Computed values

K3OF in R-3, rhombohedral
functional: DFT (r2SCAN)
net magnetic moment: 0.00 μB per atom